Within PBEsol, a monoclinic Pt$_3$Si(110) slab (13.6 Å thick) is found to have a density of electronic states g(E) within roughly 0.2 eV on either side of the Fermi level of 0.536 states/eV per atom.

Within r²SCAN, a Zr$_3$AlN(110) slab (space group Cmcm, no. 63) (12.8 Å thick) is found to have a density of electronic states g(E) within roughly 0.2 eV on either side of the Fermi level of 0.736 states/eV per atom.

Within r²SCAN, W$_3$B (space group Cmcm, no. 63) is found to have a density of electronic states g(E) within roughly 0.2 eV on either side of the Fermi level of 0.491 states/eV per atom.

Within r²SCAN+rVV10, Cu$_3$In$_2$ (space group P$\bar{3}$m1, no. 164) is found to have a density of electronic states g(E) within roughly 0.2 eV on either side of the Fermi level of 0.231 states/eV per atom.

a ScZrRh$_2$(110) slab (space group Fm$\bar{3}$m, no. 225) (11.4 Å thick) was studied in HSE06, where its density of electronic states g(E) within roughly 0.2 eV on either side of the Fermi level equals 0.384 states/eV per atom.

A film, in (110) orientation, of TiRh$_8$ (approximately 11 Å thick, {100} in cubic notation) was studied in vdW-DF2, where its density of electronic states g(E) within roughly 0.2 eV on either side of the Fermi level equals 1.370 states/eV per atom.

Within LDA, a CaIrIn$_4$(001) slab (space group Pmma, no. 51) (14.9 Å thick) (remark: doubtful) is found to have a density of electronic states g(E) within roughly 0.2 eV on either side of the Fermi level of 0.499 states/eV per atom.

a Sc$_2$RuBi(110) slab (space group P4/mmm, no. 123) (6.9 Å thick) was studied in PBEsol (remark: doubtful), where its density of electronic states g(E) within roughly 0.2 eV on either side of the Fermi level equals 0.756 states/eV per atom.

a V$_4$W$_5$(100) slab (space group I4/mmm, no. 139) (9.2 Å thick) was studied in r²SCAN, where its density of electronic states g(E) within roughly 0.2 eV on either side of the Fermi level equals 0.840 states/eV per atom, its spin polarisation in the vicinity of the Fermi level equals 27.99 % and its largest single-site spin moment (m$_{max}$) equals 1.822 μB.

The (11-20) surface of MgLaPd4In2 (space group R-3m) (11.3 Å film) was studied in HSE06, where its density of electronic states g(E) within roughly 0.2 eV on either side of the Fermi level equals 0.401 states/eV per atom.

a Mg$_2$LaPt(010) slab (space group Cmcm, no. 63) (15.5 Å thick) was studied in mBEEF, where its density of electronic states g(E) within roughly 0.2 eV on either side of the Fermi level equals 0.609 states/eV per atom.

A film, in (100) orientation, of CaRuCuSi$_2$ (around 8 angstroms thick, outermost calcium swapped out for strontium) was studied in HSE12s, where its density of electronic states g(E) within roughly 0.2 eV on either side of the Fermi level equals 0.438 states/eV per atom.

The (100) surface of ZrCoGe (space group Pnma) (13.0 Å film) was studied in HSE06, where its density of electronic states g(E) within roughly 0.2 eV on either side of the Fermi level equals 0.469 states/eV per atom.

A (010)-oriented surface of ZrTe$_2$ (zirconium ditelluride) (space group C2/m, no. 12) (5.8 Å thick) was studied in PBEsol, where its density of electronic states g(E) within roughly 0.2 eV on either side of the Fermi level equals 0.642 states/eV per atom.

A film, in (110) orientation, of Co$_4$Cu (approximately 12 Å thick, {210} in cubic notation) was studied in HSE06, where its density of electronic states g(E) within roughly 0.2 eV on either side of the Fermi level equals 0.199 states/eV per atom, its spin polarisation in the vicinity of the Fermi level equals 30.62 % and its largest single-site spin moment (m$_{max}$) equals 2.285 μB.

The (10-10) surface of Sc3RhPd2Ga3 (space group P-62m) (6.3 Å film) was studied in PBEsol, where its density of electronic states g(E) within roughly 0.2 eV on either side of the Fermi level equals 0.910 states/eV per atom.

Within BEEF-vdW, an ordered Sr$_{0.5}$Ca$_{0.5}$AuZn(11$\bar{2}$0) slab (space group P$\bar{3}$m1, no. 164) (9.0 Å thick) is found to have a density of electronic states g(E) within roughly 0.2 eV on either side of the Fermi level of 0.552 states/eV per atom.

Within PBEsol, a V$_3$Ru$_4$Ni(100) slab (space group I4/mmm, no. 139) (4.2 Å thick) is found to have a density of electronic states g(E) within roughly 0.2 eV on either side of the Fermi level of 1.411 states/eV per atom.

Within r²SCAN+SOC, MgTiTa (space group P4/nmm, no. 129) is found to have a density of electronic states g(E) within roughly 0.2 eV on either side of the Fermi level of 0.840 states/eV per atom.

Within PBEsol, an ordered La$_2$AsTe$_{0.5}$S$_{0.5}$(110) slab (space group Imma, no. 74) (9.2 Å thick) (remark: doubtful) is found to have a density of electronic states g(E) within roughly 0.2 eV on either side of the Fermi level of 0.357 states/eV per atom.

HfCoSi$_3$ (space group Cmmm, no. 65) was studied in PBEsol, where its density of electronic states g(E) within roughly 0.2 eV on either side of the Fermi level equals 0.276 states/eV per atom, its shear modulus (VRH average) equals 97.25 GPa, its VRH-averaged elastic modulus E equals 244.7 GPa, its polycrystalline Poisson's ratio ν (Hill average) equals 0.258, its longitudinal wave speed c$_L$ in a polycrystal equals 6.353 km s⁻¹ and its speed of sound (shear waves, polycrystal) equals 3.629 km s⁻¹.

Within HSE06, the (11-20) surface of LaAuAs (space group P3m1) (8.8 Å film) is found to have a density of electronic states g(E) within roughly 0.2 eV on either side of the Fermi level of 0.229 states/eV per atom.

Within HSE06, a BaIr$_2$Sn$_2$(100) slab (space group P4/nmm, no. 129) (6.8 Å thick) is found to have a density of electronic states g(E) within roughly 0.2 eV on either side of the Fermi level of 0.365 states/eV per atom.

a V$_5$Al$_2$(001) slab (space group C2/m, no. 12) (6.6 Å thick) was studied in HSE06, where its density of electronic states g(E) within roughly 0.2 eV on either side of the Fermi level equals 0.654 states/eV per atom.

Within PBEsol, a film, in (110) orientation, of Ba$_2$SrZn (around 8 angstroms thick, outermost barium swapped out for calcium) is found to have a density of electronic states g(E) within roughly 0.2 eV on either side of the Fermi level of 1.342 states/eV per atom.

RhCu$_4$Al$_5$ (space group P4/m, no. 83) was studied in HISS, where its density of electronic states g(E) within roughly 0.2 eV on either side of the Fermi level equals 0.189 states/eV per atom.

A film, in (100) orientation, of PdZrSb$_2$ (≈8-Å-thick layer, indices in the ordered crystal's lattice basis) was studied in PBEsol, where its density of electronic states g(E) within roughly 0.2 eV on either side of the Fermi level equals 0.690 states/eV per atom.

Within mBEEF, a Ru$_2$RhAl$_3$(10$\bar{1}$0) slab (space group P$\bar{3}$m1, no. 164) (14.6 Å thick) is found to have a density of electronic states g(E) within roughly 0.2 eV on either side of the Fermi level of 0.515 states/eV per atom.

ZrPd2Cu (space group I4/mmm) was studied in r²SCAN, where its density of electronic states g(E) within roughly 0.2 eV on either side of the Fermi level equals 0.384 states/eV per atom and its average Fermi velocity equals 5.310 10⁵ m/s.

an YNi$_2$Zn$_4$(001) slab (space group P4$_2$/mnm, no. 136) (4.0 Å thick) was studied in PBEsol, where its density of electronic states g(E) within roughly 0.2 eV on either side of the Fermi level equals 0.621 states/eV per atom.

Ga$_2$NAs (space group R3m, no. 160) was studied in r²SCAN+rVV10, where its density of electronic states g(E) within roughly 0.2 eV on either side of the Fermi level equals 0.109 states/eV per atom.

Within BEEF-vdW, a LuAg$_4$(101) slab (space group I4/m, no. 87) (10.5 Å thick) (remark: doubtful) is found to have a density of electronic states g(E) within roughly 0.2 eV on either side of the Fermi level of 0.478 states/eV per atom.